Simulation summary

Task: estimate the PBEsol result for a thin film exposing the (001) face of CoFe (roughly 8 Å in thickness, corresponding to a {110} face of the cubic parent).
Answer: lattice constant a 2.781 Å, cell length b 3.954 Å, avg. NN distance rNN 2.370 Å and thickness t measured between outermost atomic centres 5.822 Å

Task: estimate the PBE+D3(BJ) result for a two-dimensional crystal of platinum disulfide (P-3m1, #164) (thickness of 2 layers).
Answer: cleavage energy Ecl 0.61 J m⁻²

Q: What does PBE give for the (001) surface of open-framework silicon (Si24) (d_slab = 12.8 Å, hydrogen termination)?
A: The electron affinity χ is 3.87 eV.

Task: estimate the PBE0@PBE result for ordered WSSe0.5Te0.5 (P3m1, #156).
Answer: computed widest gap in the density of states around EF 1.655 eV and computed energy separation between the highest filled and lowest empty states 1.655 eV